DFT results

r2SCAN predicts that La5Ge2Si (I4/mcm) has an elastic constant C11 of 96.7 GPa, an elastic constant C12 of 39.2 GPa, an elastic constant C13 of 35.7 GPa, an elastic constant C33 of 65.4 GPa, an elastic constant C44 of 28.5 GPa and an elastic constant C66 of 28.9 GPa. r²SCAN+U predicts that RbCrUO6 (P21/c) has an elastic constant C11 of 36.1 GPa, an elastic constant C12 of 27.2 GPa, an elastic constant C13 of 21.7 GPa, an elastic constant C22 of 109 GPa, an elastic constant C23 of 44.5 GPa and an elastic constant C33 of 99.0 GPa. r2SCAN predicts that YSe2 (P21/c) has an elastic constant C44 of 64.8 GPa, an elastic constant C55 of 32.2 GPa, an elastic constant C66 of 36.0 GPa, an elastic constant C15 of -0.2 GPa, an elastic constant C25 of 1.8 GPa and an elastic constant C35 of 3.4 GPa. r²SCAN+rVV10 gives Y4PtAsTe2 (P2/m) an elastic constant C11 of 110 GPa, an elastic constant C12 of 42.3 GPa, an elastic constant C13 of 54.1 GPa, an elastic constant C22 of 125 GPa, an elastic constant C23 of 51.8 GPa and an elastic constant C33 of 104 GPa. r2SCAN gives NiMnTe3 (R-3, #148) an elastic constant C15 of 2.7 GPa. r2SCAN gives PdCuAl3 (P3m1, #156) an elastic constant C11 of 220 GPa, an elastic constant C12 of 83.3 GPa, an elastic constant C13 of 64.6 GPa, an elastic constant C33 of 293 GPa, an elastic constant C44 of 76.0 GPa and an elastic constant C14 of 6.2 GPa. r2SCAN predicts that ZnBeSe2 (Pmn21, #31) has an elastic constant C11 of 124 GPa, an elastic constant C12 of 50.1 GPa, an elastic constant C13 of 32.5 GPa, an elastic constant C22 of 134 GPa, an elastic constant C23 of 36.2 GPa and an elastic constant C33 of 145 GPa. r2SCAN gives Ti2Rh3Cu (P-3m1) an elastic constant C11 of 329 GPa, an elastic constant C12 of 173 GPa, an elastic constant C13 of 146 GPa, an elastic constant C33 of 336 GPa, an elastic constant C44 of 60.8 GPa and an elastic constant C14 of 26.8 GPa. r2SCAN gives Au8ZnGa2 (P-1, #2) an elastic constant C44 of 28.1 GPa, an elastic constant C55 of 30.9 GPa, an elastic constant C66 of 33.1 GPa, an elastic constant C14 of -0.3 GPa, an elastic constant C15 of 4.9 GPa and an elastic constant C16 of 2.8 GPa. r2SCAN predicts that Fe8Co2Si (C2/m, #12) has an elastic constant C11 of 254 GPa, an elastic constant C12 of 142 GPa, an elastic constant C13 of 151 GPa, an elastic constant C22 of 247 GPa, an elastic constant C23 of 146 GPa and an elastic constant C33 of 251 GPa. r²SCAN+rVV10 gives K2TiS3 (C2/c, #15) an elastic constant C11 of 40.7 GPa, an elastic constant C12 of 21.1 GPa, an elastic constant C13 of 11.1 GPa, an elastic constant C22 of 59.6 GPa, an elastic constant C23 of 23.4 GPa and an elastic constant C33 of 76.4 GPa. r2SCAN predicts that Y3Ni7P4 (C2/m) has an elastic constant C46 of -10.9 GPa. r²SCAN+rVV10 gives C7H14NNaO9P2 (P-1, #2) an elastic constant C24 of 0.4 GPa, an elastic constant C25 of 0.2 GPa, an elastic constant C26 of -2.7 GPa, an elastic constant C34 of 3.9 GPa, an elastic constant C35 of 3.8 GPa and an elastic constant C36 of 7.7 GPa. r2SCAN predicts that Ag2In (Cmcm, #63) has an elastic constant C11 of 120 GPa, an elastic constant C12 of 63.2 GPa, an elastic constant C13 of 68.5 GPa, an elastic constant C22 of 116 GPa, an elastic constant C23 of 65.5 GPa and an elastic constant C33 of 129 GPa. r2SCAN gives Pt5ZnAs (P4/mmm, #123) an elastic constant C11 of 294 GPa, an elastic constant C12 of 194 GPa, an elastic constant C13 of 171 GPa, an elastic constant C33 of 278 GPa, an elastic constant C44 of 80.7 GPa and an elastic constant C66 of 108 GPa. r2SCAN gives Cu3InSe4 (I-42m) an elastic constant C11 of 81.3 GPa, an elastic constant C12 of 64.4 GPa, an elastic constant C13 of 62.6 GPa, an elastic constant C33 of 78.5 GPa, an elastic constant C44 of 24.1 GPa and an elastic constant C66 of 28.7 GPa.